Computed values

α-Al2O3, La_Al-Y_Al pair, charge +2, spin 1, about C1 symmetry, nucleus: Y with 9 O at 2.03 to 2.83 Å, part of the defect, 6.12 Å from the atom with the most spin by HSE06 (remark: the isotropic part lacks core polarization) → isotropic ⁸⁹Y hyperfine coupling a 3.19 MHz, axial ⁸⁹Y hyperfine coupling b (A∥ = a + 2b) -0.18 MHz
cubic Y2O3 (Ia-3), N on O's site next to Si on Y's site, charge -1, spin 1/2, on the Y site with 6 O at a mean 2.28 Å, about C1 symmetry, nucleus: Y with 6 O at 2.19 to 2.62 Å, with the most spin by r²SCAN on HSE06 geometries (remark: hardly checked against measurements for such a metal; this charge is never the stable one; the orbital term is left out, and may be large; the isotropic part lacks core polarization) → isotropic ⁸⁹Y hyperfine coupling a -79.6 MHz, axial ⁸⁹Y hyperfine coupling b (A∥ = a + 2b) -4.55 MHz
ordered Hf0.5Zr0.5O2 (Pc), Y_Zr, polar orthorhombic phase, Hf and Zr in alternate (001) planes, charge 0, spin 1/2, about C1 symmetry, nucleus: Y with 7 O at 2.15 to 2.38 Å, part of the defect, 2.38 Å from the atom with the most spin by r²SCAN on HSE06 geometries (remark: a lower, rearranged state exists; the isotropic part lacks core polarization) → isotropic ⁸⁹Y hyperfine coupling a 1.11 MHz, axial ⁸⁹Y hyperfine coupling b (A∥ = a + 2b) -0.55 MHz